DFT results

At the ωB97M-V//r2SCAN+rVV10 level, tricarbonyl(1,3-cyclohexadiene)ruthenium adsorbed on a full inhibitor layer of (dimethylamino)trimethylsilane (bound by SiMe3(NMe2) + H* → SiC3H9* + C2H7N; 2.8 per nm²), less one molecule per cell, on a-SiO$_2$ with an OH site density of 4.1 sites/nm² (1.45 nm² cell) (remark: not checked against measurements; one patch of a glass that a learned potential made; the slab has a lower form) shows a molecular E$_{ads}$, negative for exothermic adsorption of -0.76 eV.

According to rev-vdW-DF2//r2SCAN+rVV10, HfCl4 adsorbed on a full inhibitor layer of butylamine (bound by BuNH2 → C4H10N* + ½ H2; 6.1 per nm²) on bare W(110) (1.48 nm² cell) (remark: not checked against measurements) has a molecular E$_{ads}$, negative for exothermic adsorption of -0.30 eV.

According to optB88-vdW//r2SCAN+rVV10, TaCl5 adsorbed on NH$_2$/NH-terminated amorphous Si$_3$N$_4$ (4.3 NH$_2$/nm², 4.3 NH/nm²) (1.16 nm² cell) (remark: not checked against measurements; includes a surface proton's move; one patch of a glass that a learned potential made; the slab has a lower form) has a molecular E$_{ads}$, negative for exothermic adsorption of -1.99 eV.